Computed values

We ran rev-vdW-DF2 on La6Ge3I5 in P-1 and found that its electronic DOS in a window of about ±0.4 eV centered on the Fermi energy is 0.256 states/eV per atom.
When neutral nitrogen in an interstitial position in Ti4P3 in I-43d (28-atom simulation cell) is calculated with r2SCAN meta-GGA, the maximum host-atom displacement is 0.627 angstrom.
We ran DFT (PBEsol) on Rh3CoAl4 in P4/mmm and found that its spectral reflectance at 589 nm is 49.09 %, its refractive index n (λ = 589 nm) is 2.862, its absorption index k at 589 nm is 2.752, its refractive index n (λ = 193 nm) is 2.246 and its absorption index k at 193 nm is 1.833.
When a neutral C interstitial in Mo2N3 in Cm (30-atom cell) is calculated with DFT (PBEsol), the net magnetic moment of the simulation cell (spin only) is 0.002 μ_B and the maximum spin magnetic moment on a single atom is 0.001 μ_B.
When Mg4HfAg5 in P4/mmm is calculated with HSE06 hybrid DFT, the calculated E_gap is 0.00 eV.
When an ultrathin sheet of Sn2SSe3 in P-1 (1 layer thick) is calculated with HSE06+D3, the IP is 6.68 eV.
We ran optB86b-vdW on C15 NbCo2 in Fd-3m and found that its electronic DOS in a window of about ±0.4 eV centered on the Fermi energy is 1.544 states/eV per atom.
When calcium at the titanium position in C54 TiSi2 in Fddd (on 1 of 12 sublattice sites) is calculated with DFT (PBEsol), the substitutional energy is 3.48 eV.